DFT (LDA) run on Cs2PoBr6 (Fm-3m, cubic), substitutional indium impurity at the polonium site, substitution level 1/4 (remark: doubtful) finished: total magnetic moment per cell = 0.000 Bohr magnetons, largest local spin magnetic moment μ_spin = 0.000 Bohr magnetons
r2SCAN+rVV10 run on ZnLi2GeSe4 (Pc, monoclinic), substitutional bromine impurity at the selenium site (site 3 of 4), substitution level 1/16 finished: total magnetic moment per cell = 1 Bohr magnetons, largest local spin magnetic moment μ_spin = 0.239 Bohr magnetons